{"formula": "NbWS4", "sg": "Cm", "xc": "r2SCAN+rVV10", "average volume per atom [Å³/atom]": 18.7}
{"formula": "ZrFeCo4", "sg": "F-43m", "case": "-3.6% biaxial strain in the (001) plane", "xc": "PBEsol", "electronic density of states near the Fermi level (within about 0.2 eV) [states/eV per atom]": 1.116, "spin polarization around the Fermi energy [%]": -60.56, "largest atomic spin magnetic moment [μ_B]": 2.720, "magnetocrystalline anisotropy energy (positive for an easy axis) [meV/atom]": 0.079, "volumetric magnetocrystalline anisotropy Kmc (positive for easy axis, negative for easy plane) [MJ/m³]": 1.069, "local orbital moment on the most magnetic species [μ_B]": 0.079}